{"compound": "initially bare amorphous HfO₂, then with 10.0 HBr per nm² added", "system": "recoil ejection of H3O from the surface, non-covalently held H₃O, kicked as one body along the outward surface normal, O depth 1.36 Å from the topmost atom, 1.19 nm² cell, 0 K", "method": "r2SCAN molecular dynamics", "remark": "not checked against measurements; it's an ion on the surface but leaves neutral, so this includes moving an electron; it passes close to another atom; a learned potential made the glass; the threshold for a recoil of one of its atoms alone could be quite different", "threshold recoil energy [eV]": 6.00, "ratio of the threshold recoil energy to the frozen-atom removal energy": 1.10}
{"compound": "Mo(110), with half a layer of O in threefold hollows (2×1), then modified (added F: 3.6 per nm²)", "system": "recoil ejection of F from the surface, kick along the outward normal to the F atom, which has 3 F-Mo bonds to the surface and is outermost, 1.12 nm² cell at 0 K", "method": "r2SCAN molecular dynamics", "remark": "this method missed its lab check on differences between elements' cohesive energies", "threshold recoil energy [eV]": 5.13, "ratio of the threshold recoil energy to the frozen-atom removal energy": 1.04}